formula; system; method; remark; r_min(P–Cu) measured from the solute [angstrom]; r_min(P–Ta) measured from the solute [angstrom]; r_min(P–Al) measured from the solute [angstrom]; QTAIM charge of the P solute [e]; Voronoi atomic volume of segregated P [Å3]
P in place of Al at the coincident-lattice interface between the Al-terminated (001) face of θ-CuAl2 and the Ta-terminated (0001) face of WC-type TaN; energetically preferred site, 1.08 nm² of interface per solute atom, 3:15 surface cells matched at 15°, mismatch strain of 0.1% and -3.7% taken up by TaN; r2SCAN; an idealized interface, with no sites tried inside the TaN; 2.26; 2.53; 2.80; -1.44; 15.7